Simulation summary

Formula, Symmetry, Method, "HSE06 band gap of the underlying bands, including spin–orbit coupling [eV]"
Sr8P5I, I-4, r2SCAN's bands fitted to HSE06's (with spin-orbit coupling), 2.36